First-principles data

Cs4Fe3RuO8 (P-4); r2SCAN meta-GGA; net magnetic moment μ: 0.0 Bohr magnetons per atom
CdMn3S4 (No. 215); r2SCAN meta-GGA; net magnetic moment μ: 0.0 Bohr magnetons per atom
MnPtAs (F-43m); GGA-PBE; net magnetic moment μ: 1.3 Bohr magnetons per atom
TlScS2 (No. 164); HSE06 hybrid DFT; net magnetic moment μ: 0.0 Bohr magnetons per atom
UAu2Al (No. 62); GGA-PBE; net magnetic moment μ: 0.0 Bohr magnetons per atom
Li2Gd2GaGe (No. 187); r2SCAN meta-GGA; net magnetic moment μ: 2.5 Bohr magnetons per atom
Li2MoNF5 (No. 2); r2SCAN meta-GGA; net magnetic moment μ: 0.0 Bohr magnetons per atom
CaY3Co2N6 (No. 8); r2SCAN meta-GGA; net magnetic moment μ: 0.0 Bohr magnetons per atom
AsF3 (No. 160); r2SCAN+D4; net magnetic moment μ: 0.0 Bohr magnetons per atom
Cr3N2H (R-3m); GGA-PBE; net magnetic moment μ: 0.0 Bohr magnetons per atom
Lu2Mn3FeB4 (No. 132); r2SCAN meta-GGA; net magnetic moment μ: 0.0 Bohr magnetons per atom
BaSnS2 (C2/c); r2SCAN+rVV10; net magnetic moment μ: 0.0 Bohr magnetons per atom